| Formula | Symmetry | System | Functional | Electronic DOS in a window of about ±0.4 eV centered on the Fermi energy [states/eV per atom] | Spin polarization near the Fermi level [%] | Total spin magnetic moment of the cell [Bohr magnetons] | Maximum spin magnetic moment on a single atom [Bohr magnetons] |
|---|---|---|---|---|---|---|---|
| RuFe2Al3 | P4/mmm | neutral Fe-on-Ru antisite, 24-atom cell | HSE | 0.267 | -8.22 | 20.75 | 2.833 |